At the r2SCAN meta-GGA level, Ar at an interstitial site (Ar_i) in zirconium dioxide (P42/nmc) shows a Q_Bader(Ar), q = +4 of 0.01 e, a Q_Bader(Ar), q = +2 of -0.01 e, a Q_Bader(Ar), q = 0 of -0.05 e and a Q_Bader(Ar), q = -1 of -0.13 e.

At the r2SCAN meta-GGA level, Ar at an interstitial site (Ar_i) in anatase titania (remark: the guest may have taken a host atom's site) shows a Q_Bader(Ar), q = +2 of -0.01 e.

At the r2SCAN meta-GGA level, Ar at an interstitial site (Ar_i) in bixbyite indium(III) oxide shows a Q_Bader(Ar), q = 0 of -0.03 e.

At the r2SCAN meta-GGA level, interstitial Ar in HfO2 (Pca21) (remark: the guest may have taken a host atom's site) shows a Q_Bader(Ar), q = +3 of -0.02 e and a Q_Bader(Ar), q = +2 of -0.03 e.

At the r²SCAN+rVV10 level, interstitial Ar in 2H-WSe2 (P63/mmc) shows a Q_Bader(Ar), q = 0 of -0.05 e.